Computed values

Within PBEsol, MnPtPdSn (F4̄3m) (pressurized to 4 GPa) is found to have a volume per atom of 15.6 Å3/atom.